With r2SCAN shifted to the HSE06 gap, we obtain for cesium ruthenate(VI) (space group Pnma) an a-axis refractive index at 589 nm of 1.93, a real part of the refractive index for E ∥ b at 589 nm of 1.92 and a c-axis refractive index at 589 nm of 1.89.